First-principles data

formula & space group & case & functional & result \\
\hline
YTi2As3 & I4/mmm & - & PBEsol+DMFT & largest paramagnetic-state d-shell local moment at long times 0.279 μ_B; maximum short-time (τ = 0) d-shell moment 1.617 μ_B; quasiparticle mass enhancement 1.275 \\
RbCrTe2O8 & P-3 & - & PBEsol+DMFT & largest paramagnetic-state d-shell local moment at long times 2.897 μ_B; maximum short-time (τ = 0) d-shell moment 3.048 μ_B \\
MoP$_{2}$ & No. 36 & under an applied pressure of 6 GPa & PBEsol+DMFT & largest paramagnetic-state d-shell local moment at long times 0.029 μ_B; maximum short-time (τ = 0) d-shell moment 1.698 μ_B; quasiparticle mass enhancement 1.076 \\
TiMoCo$_{3}$Pt$_{3}$ & No. 115 & - & PBEsol+DMFT & largest paramagnetic-state d-shell local moment at long times 0.978 μ_B; maximum short-time (τ = 0) d-shell moment 1.789 μ_B; quasiparticle mass enhancement 1.927 \\
Zr$_{2}$CoSb & No. 11 & - & PBEsol+DMFT & largest paramagnetic-state d-shell local moment at long times 0.150 μ_B; maximum short-time (τ = 0) d-shell moment 1.463 μ_B; quasiparticle mass enhancement 1.129 \\
Na$_{2}$MnSnSe$_{4}$ & No. 82 & - & PBEsol+DMFT & largest paramagnetic-state d-shell local moment at long times 4.739 μ_B; maximum short-time (τ = 0) d-shell moment 4.767 μ_B \\
Fe$_{2}$Co$_{5}$Ni & No. 139 & - & PBEsol+DMFT & largest paramagnetic-state d-shell local moment at long times 1.910 μ_B; maximum short-time (τ = 0) d-shell moment 2.418 μ_B \\
CsCl-type CoSi & No. 221 & - & PBEsol+DMFT & largest paramagnetic-state d-shell local moment at long times 0.263 μ_B; maximum short-time (τ = 0) d-shell moment 1.315 μ_B; quasiparticle mass enhancement 1.453 \\
Fe$_{3}$Ni & No. 71 & under an applied pressure of 2 GPa & PBEsol+DMFT & largest paramagnetic-state d-shell local moment at long times 1.918 μ_B; maximum short-time (τ = 0) d-shell moment 2.413 μ_B \\
TaNbN$_{2}$ & No. 51 & - & PBEsol+DMFT & largest paramagnetic-state d-shell local moment at long times 0.000 μ_B; maximum short-time (τ = 0) d-shell moment 1.565 μ_B; quasiparticle mass enhancement 1.040 \\
NiBi2O6 & Pnnm & - & PBEsol+DMFT & largest paramagnetic-state d-shell local moment at long times 0.265 μ_B; maximum short-time (τ = 0) d-shell moment 1.253 μ_B; quasiparticle mass enhancement 1.263 \\
Mn$_{3}$Co$_{4}$Pt & No. 115 & [100], [001] shear strain component = +4.5% & PBEsol+DMFT & largest paramagnetic-state d-shell local moment at long times 2.834 μ_B; maximum short-time (τ = 0) d-shell moment 3.204 μ_B \\